Calculated properties

## CuFe₃Cr₈S₁₆ in R3m
r2SCAN results
electrons per atom (filled shells, Cu 3d): 9.7
band centre from the Fermi level (filled shells, Cu 3d): -2.11 eV
electrons per atom (filled shells, Fe 3d): 6.3
band centre from the Fermi level (filled shells, Fe 3d): -3.75 eV
electrons per atom (filled shells, Cr 3d): 4.7
band centre from the Fermi level (filled shells, Cr 3d): -2.73 eV

## Y₂HfO₅ in C2/c
r2SCAN results
electrons per atom (filled shells, Y 4d): 1.2
band centre from the valence band top (filled shells, Y 4d): -2.11 eV
electrons per atom (filled shells, Hf 5d): 1.7
band centre from the valence band top (filled shells, Hf 5d): -2.65 eV
electrons per atom (filled shells, O 2p): 4.9
band centre from the valence band top (filled shells, O 2p): -1.60 eV

## Ba₃Ho₂WO₉ in P-3m1
r2SCAN results
electrons per atom (filled shells, O 2p): 5.0
band centre from the valence band top (filled shells, O 2p): -1.86 eV

## La2ThTaO6Cl3 in Pm
r2SCAN results
electrons per atom (filled shells, Th 5f): 0.6
band centre from the valence band top (filled shells, Th 5f): -1.77 eV
electrons per atom (filled shells, Ta 5d): 2.3
band centre from the valence band top (filled shells, Ta 5d): -3.48 eV
electrons per atom (filled shells, O 2p): 4.8
band centre from the valence band top (filled shells, O 2p): -1.98 eV

## TlSb2Cl7 in P-1
r²SCAN+rVV10 results
electrons per atom (filled shells, Cl 3p): 5.4
band centre from the valence band top (filled shells, Cl 3p): -2.07 eV

## LaNiCuGa₅ in Imm2
r2SCAN results
electrons per atom (filled shells, La 5d): 2.2
band centre from the Fermi level (filled shells, La 5d): -2.72 eV
electrons per atom (filled shells, La 4f): 0.2
band centre from the Fermi level (filled shells, La 4f): -1.58 eV
electrons per atom (filled shells, Ni 3d): 8.9
band centre from the Fermi level (filled shells, Ni 3d): -2.30 eV

## Sr2InGa2 in P4/mbm
r2SCAN results
electrons per atom (filled shells, In 5s): 1.2
band centre from the Fermi level (filled shells, In 5s): -5.20 eV
electrons per atom (filled shells, In 5p): 2.5
band centre from the Fermi level (filled shells, In 5p): -1.77 eV
electrons per atom (filled shells, Ga 4s): 1.4
band centre from the Fermi level (filled shells, Ga 4s): -5.89 eV

## Na3Cd4F12 in Im-3
r2SCAN results
electrons per atom (filled shells, Cd 4d): 9.9
band centre from the Fermi level (filled shells, Cd 4d): -5.11 eV
electrons per atom (filled shells, F 2p): 5.7
band centre from the Fermi level (filled shells, F 2p): -1.82 eV